Calculated properties

1. amorphous SiO2 with 4.1 OH per nm², reaction O-[C3H9Si]* + ZrCp(NMe2)3 → O-Zr(C5H5)(NMe2)2* + [C3H9Si]NMe2 (ZrCp(NMe2)3 = (cyclopentadienyl)tris(dimethylamido)zirconium) at a full inhibitor layer of (dimethylamino)trimethylsilane (bound by SiMe3(NMe2) + H* → SiC3H9* + C2H7N; 2.8 per nm²), less one molecule per cell,, 1.45 nm² cell: r2SCAN+rVV10 (remark: not checked against measurements; a spectator ligand has slipped on or left its metal; one patch of a glass that a learned potential made; the slab has a lower form) reaction energy from the separated reactants to the adsorbed products 0.07 eV